Calculated properties

intermetallic Mn3Co (Pm-3m)
functional: MEAM (force field)
bulk modulus: 156 GPa